Simulation summary

At the PBE level, Sc2ZrN2S2 (space group P-6m2, #187) shows a volume of 17.1 A^3/atom. According to PBE, YMn6Al6 (space group Immm, #71) has a magnetization M of 0.00 μ_B/atom. At the PBEsol level, CoAl3 (space group P4/mmm, #123) (biaxial ε∥ = +2.4%, (001) plane) shows a volume of 14.1 A^3/atom. At the PBE level, Li4AgF5 (space group I4/mmm, #139) shows an average electron effective mass of 0.85 mₑ. At the WC level, MgCdTe2 (space group P3m1, #156) (biaxial ε∥ = +0.75%, (0001) plane) shows an average electron effective mass of 0.11 mₑ. At the r2SCAN level, PbSi3C2Ge2 (space group Cmm2, #35) shows an enthalpy of formation of 0.45 eV/atom. At the PBE+U level, LuEu2Ni2P3 (space group Cmcm) shows an enthalpy of formation of -0.97 eV/atom. According to PBEsol, Ge2SeTe (space group Cm) (+2% biaxial strain in the (010) plane) (remark: doubtful: the gap is so narrow that the bands may be inverted) has a mh* (harmonic average over directions) of 0.096 mₑ.